First-principles data

| Compound | Functional | Remark | Result |
|---|---|---|---|
| TiSe/ZnO(101̄0) Schottky contact | DFT (r2SCAN) | - | interface energy -0.99 J/m² |
| monolayer GaTe on W(110) | r2SCAN+rVV10 with HSE06 band edges | this method failed a lab check: a barrier's change between two contacts, against spectra | electron barrier 0.705 eV; hole barrier 1.417 eV |
| pyrochlore Lu₂Sn₂O₇(110) with a cubic Cs₂PbCl₆(110) overlayer | r2SCAN+rVV10 with HSE06 band edges | - | valence offset (film less substrate) -1.25 eV; conduction offset (film less substrate) -3.27 eV |
| Pnma GeS(001) on Pm-3m TlCl(100) | r2SCAN+rVV10 | - | work of separation 0.22 J/m²; shortest distance across 3.35 Å; interface dipole 0.41 eV |
| Zr6FeAl2 on 6H-SiC(0001) | DFT (r2SCAN) | - | interface energy 1.71 J/m² |
| Er5Ga3 on H-terminated diamond(110) | r2SCAN with HSE06 band edges | this method failed its lab check; 4f levels left out | electron barrier 3.96 eV; hole barrier 1.34 eV |
| cubic GaAs(110) with a tetragonal BaTe₂(112) overlayer | r2SCAN+rVV10 with HSE06 band edges | - | valence offset (film less substrate) 0.31 eV; conduction offset (film less substrate) 0.09 eV |
| crystalline Rh₃Ir–amorphous HfO₂ interface, with 7 O/nm² at the interface | DFT (r2SCAN) | a learned potential made the glass | work function of the parted electrode 6.269 eV; unrelaxed work of separation 1.349 J/m² |
| Ga/Ge(001) Schottky contact | r2SCAN with HSE06 band edges | - | electron barrier 0.71 eV; hole barrier -0.05 eV |
| face-centered cubic Ag(111) covered by rhombohedral Sb(0001) | r2SCAN+rVV10 | - | work of separation 1.03 J/m²; shortest distance across 2.70 Å; contact potential -0.25 eV |
| P63/mmc LiO(10-10) on I4/mcm BaTe2(100) | r2SCAN+rVV10 | - | work of separation 0.29 J/m²; shortest distance across 2.84 Å; interface dipole -0.53 eV |
| Pnma Ca2Ge(011) on I4/mcm Ba3SiO5(112) | r2SCAN+rVV10 | - | work of separation 1.59 J/m²; shortest distance across 2.26 Å; interface dipole 3.26 eV |
| Sr(001)/TaB(111) | r2SCAN+rVV10 | - | work of separation 1.84 J/m²; work of adhesion (at most twice the metal's surface energy) 0.84 J/m²; contact angle 0 degrees; spacing 2.40 Å |
| trigonal PtS₂(0001) contacted by tetragonal Mo₂N(001) | r2SCAN+rVV10 with HSE06 band edges | this method failed a lab check: a barrier's change between two metals on one substrate | electron barrier 0.55 eV; hole barrier 0.65 eV |
| CoAl/AlGaSb₂(001) Schottky contact | r2SCAN with HSE06 band edges | this method failed a lab check: a barrier's change between two contacts on one III–V crystal; this method failed a lab check: a barrier's change between two nitrides or other such compounds on Si or Ge | electron barrier 0.36 eV; hole barrier 0.49 eV |
| Si(001) covered by epitaxial SrTiO₃, with 4 added O atoms | r2SCAN+rVV10 | it rests on a soft mode; an idealized interface; not checked against measurements | inverse interface capacitance with relaxed ions 11.1 m²/F; added equivalent oxide thickness with relaxed ions 3.8 Å |
| fcc Cu(110) covered by cubic BN(110) | r2SCAN+rVV10 | an idealized interface; this method failed its lab check | inverse interface capacitance with relaxed ions -3.8 m²/F; added equivalent oxide thickness with relaxed ions -1.3 Å |
| Ca(111) on TiN(110) (rock salt structure) | r2SCAN+rVV10 | - | work of separation 2.69 J/m²; work of adhesion (at most twice the metal's surface energy) 1.12 J/m²; contact angle 0 degrees; spacing 1.83 Å |
| GaN covered by amorphous MgZnO (60% Mg) | DFT (r2SCAN) | a learned potential made the glass | insulator density 3.934 g/cm³; insulator's optical permittivity 3.354 |
| orthorhombic Na₂PtO₂(001) covered by orthorhombic Ca₂Ge(100) | r2SCAN+rVV10 | - | work of separation 1.41 J/m²; shortest distance across 2.20 Å; interface dipole 1.35 eV |
| Pt₂Te₃/GaN(0001) Schottky contact | DFT (r2SCAN) | - | interface energy 1.97 J/m² |
| GaN covered by amorphous Ta₀.₆Sc₀.₄O₂.₁ | dielectric-dependent PBE0 | a learned potential made the glass | calculated insulator gap 5.886 eV |
| orthorhombic La₂TiO₅(001) contacted by hexagonal YSi₂(101̄1) | r2SCAN+rVV10 with HSE06 band edges | this method failed a lab check: a barrier's change between two metals on one substrate | electron barrier 0.87 eV; hole barrier 4.22 eV |
| TiNi on 3C-SiC(110) | DFT (r2SCAN) | - | interface energy 1.46 J/m² |